DFT results

1. SiH$_{3}$* → SiH$_{2}$* + H* on Co/Si-terminated CoSi$_{2}$(110): optB88-vdW//rev-vdW-DF2 (remark: the same calculation in rev-vdW-DF2 missed its lab check) activation barrier from the adsorbed reactant 0.20 eV
2. reaction Zn(hfac)* → Zn* + hfac* on Ru(0001), hfac: hexafluoroacetylacetonate: rev-vdW-DF2 (remark: this method missed its lab check; the saddle has no imaginary mode on a rigid slab; an earlier saddle may be higher) activation barrier from the adsorbed reactant 0.09 eV
3. the reaction H2O* → OH* + H* on Mo(110) precovered with 8.0 O per nm², 1.12 nm² cell: rev-vdW-DF2 (remark: this method missed its lab check on clean surfaces' barriers; the barrier may be too high, as the path starts above the reactants' lowest state) activation barrier from the adsorbed reactant 0.76 eV, reverse activation barrier from the separately adsorbed products 1.61 eV, energy of the transition state less that on the clean surface, both relative to the gas 0.28 eV
4. reaction SiCl4* → SiCl3* + Cl* on Si-terminated PtSi(011) (axes b < a < c) precovered with 15.8 Si per nm², slab cell with a surface area of 1.58 nm²: optB88-vdW//rev-vdW-DF2 (remark: the same calculation in rev-vdW-DF2 missed its lab check on clean surfaces' barriers; the search may have missed a lower arrangement of the layer) activation barrier from the adsorbed reactant 0.58 eV, energy of the transition state relative to the gas-phase reactant 0.02 eV, energy of the transition state less that on the clean surface, both relative to the gas -0.01 eV
5. the reaction cyclo[C(CHCH)CHCHCHCH]* → cyclo[C(CHCH)CCHCHCH]* + H* on Rh(211): r²SCAN+rVV10//rev-vdW-DF2 (remark: the same calculation in rev-vdW-DF2 missed its lab check; the slab's lower magnetic state isn't used) activation barrier from the adsorbed reactant 0.49 eV
6. reaction TaHCp2* → TaCp2* + H* on Si-terminated TaSi2(10-12): RPBE//rev-vdW-DF2 (remark: the barrier may be too low, as DFT didn't follow the whole path; the barrier may be far too high, as the path may not begin at the reactant's lowest pose) activation barrier from the adsorbed reactant 1.35 eV
7. the reaction CH2NH2* → CH2* + NH2* on Si-terminated ZrSi2(021) (axes c < a < b): RPBE//rev-vdW-DF2 activation barrier from the adsorbed reactant 1.69 eV
8. the reaction AlH(CH3)2* → Al(CH3)2* + H* on Al/Ni-terminated NiAl(110) precovered with 8.5 CO per nm², 0.94 nm² cell: RPBE//rev-vdW-DF2 (remark: the reactant is unbound in this method, so this means little) activation barrier from the adsorbed reactant 0.26 eV